Calculated properties

Crystal, Symmetry, Method, Remark, Mixing energy relative to Mg and Ca in the P63/mmc structure [meV/atom]
CaMg₇, P6̄m2, GGA-PBEsol, doubtful, 4.685